According to RPBE at r2SCAN's lattice, a phosphorus–vacancy defect pair (P_Si–V_Si) in β-carborundum (3C, q = -1, Cs symmetry) has a shortest P–C bond length at the defect of 1.714 Å.